compound & space group & case & functional & result \\
\hline
(031) Pt₂NiSi₃ surface & Pnma, No. 62 & NSP calculation & r2SCAN meta-GGA & work function 4.94 eV \\
Rh₂Ni₃Ca & P6/mmm, No. 191 & - & r2SCAN meta-GGA & largest atomic moment 0.84 μB; magnetisation 0.50 T; size of the spin polarisation at Fermi level 66 %; lead of parallel spins over the best other order 23.5 meV per magnetic atom \\
Ca₄As₂Se & I-42d, No. 122 & neutral Se vacancy & r2SCAN meta-GGA & change of the net moment by a vacancy 0.00 μB \\
Al₂Lu₄O₉ & P2₁/c, No. 14 & - & HSE06 hybrid DFT & theoretical least direct gap 5.79 eV \\
Ba8Sr8Y8Al5Si3O37N3 & P1 & - & r2SCAN meta-GGA & energy of formation -3.18 eV per atom \\
Be49C17N10 & R3m & (0001) surface & r2SCAN meta-GGA & surface energy 1.45 J/m² \\
TcBiO₅ & P-1, No. 2 & - & r2SCAN meta-GGA & volume 16.8 Å³ per atom \\
GdCr7N16 & P-6m2 & (0001) surface & r2SCAN meta-GGA & surface energy 1.24 J/m² \\
(213) AuPt₃Fe₄ surface & I4/mmm, No. 139 & - & r2SCAN meta-GGA & surface energy 1.97 J/m² \\
Bi₂O₃ & P-42₁c, No. 114 & element: O & r²SCAN, with a core hole & mean O 1s binding energy with a core hole 527.88 eV; range of the O 1s binding energies over the sites 0.60 eV \\
Pd₁₃Si₂ & P-1, No. 2 & - & r2SCAN meta-GGA & shear modulus 36 GPa; Young's modulus 102 GPa \\
WYN₃ & Pna2₁, No. 33 & - & r2SCAN meta-GGA & density 8.68 g/cm³; energy above competing phases 30 meV/atom; cohesive energy 6.48 eV/atom \\
Ca₃Al₃Ge₂TaO₁₄ & P321, No. 150 & - & derived from the study of a defect (r²SCAN, against HSE06's band edges), and from the study of self-trapping (r²SCAN, with the carrier's self-interaction removed) & cost of replacing a hole by a proton -1.36 eV \\
MnNaAs & P4/nmm, No. 129 & - & r2SCAN meta-GGA & theoretical band gap 0.97 eV \\
SnRu₂P₂ & I4/mmm, No. 139 & - & r²SCAN+rVV10 & volume 15.5 Å³ per atom \\
CaNi2O2 & P-3m1 & - & r2SCAN meta-GGA & density 5.41 g/cm³; energy above competing phases 372 meV/atom; cohesive energy 4.80 eV/atom \\
Ni8Cd2Zn5Al2 & I4/mmm & - & r2SCAN meta-GGA & energy of formation -0.30 eV per atom \\
GaNaTe₂ & I4/mcm, No. 140 & - & HSE06 hybrid DFT & volume 29.0 Å³ per atom \\
Ni3Al2Si3 & P4/nmm & (103) surface, no spin & r2SCAN meta-GGA & work function 4.54 eV \\
Ca₄GeTe₂ & I-42d, No. 122 & - & HSE06 hybrid DFT & theoretical band gap 1.58 eV \\
NbOsBe2 & Fm-3m & (111) surface & r2SCAN meta-GGA & work function 3.76 eV \\
Mg9HgAl4Se16 & P-3m1 & - & r2SCAN meta-GGA & volume 22.6 Å³ per atom \\
(10-17) CoKO₂ surface & R-3m, No. 166 & NSP calculation & r²SCAN+U+rVV10 & surface energy 1.03 J/m² \\
Mg₁₄CuBS₁₆ & I-42m, No. 121 & - & r²SCANh & density 2.24 g/cm³; energy above competing phases 81 meV/atom \\